First-principles data

According to r²SCAN, a Ga atom (bonded to 4 O; to 5 O without the defect; 2.81 Å from the defect) at interstitial H (charge +1; as a hydroxyl; nearest metals In at 2.6 Å, In at 2.6 Å, In at 2.7 Å, Ga at 2.8 Å and Ga at 2.9 Å) in amorphous In-Ga-Zn oxide (In:Ga:Zn = 3:1:2) (remark: not checked against measurements; a learned potential made the glass; without the cell's charged background, about 0.2 eV higher per unit of positive charge; with the core hole its sign may differ) has an initial-state Ga 1s core-level binding energy shift relative to the Ga average in the defect-free film of 0.41 eV and an initial-state gallium 1s core-electron binding energy minus that of the same atom without the defect of 0.01 eV.